formula; space group; system; theory; result
Zr(HPO3)2; P-3; -; r²SCAN+rVV10; conduction-band effective mass 1.30 m0
Sc6TeO12; No. 148; -; HSE; calculated energy band gap 5.41 eV
YMgAuGa; No. 216; 197Au Mössbauer effect; r²SCAN; quadrupole splitting ΔE_Q of Au 0.00 mm/s
CaSc3Au4; No. 166; -; r²SCAN; calculated energy band gap 0.00 eV
CuNiFeF6; No. 102; -; r²SCAN+U shifted to the HSE06 gap; "RI (long-wavelength limit) 2.05; electronic contribution to the dielectric constant 4.20; index of refraction at 589 nm 0.96; long-wavelength refractive-index anisotropy 0.215; Δn(589 nm) 0.312; photon energy hν at the 1 per micron onset of direct absorption 1.29 eV"
MoOSeCl7; P-1; -; r²SCAN+U+rVV10; mean atomic spin moment of molybdenum including its induced spin density 1 Bohr magnetons
BaPd(PO4)2; C2/m; -; r²SCAN; "slope of E_g versus pressure 13.9 meV/GPa; calculated slope of E_g versus the natural logarithm of volume -0.88 eV; calculated a_V (lowest direct gap) -1.09 eV; inverse volume compressibility 63.6 GPa"
Ba2IrPdGa6; R-3m; 193Ir Mössbauer spectrum; r²SCAN; isomer shift (IS) at the Ir site relative to Ir metal -0.02 mm/s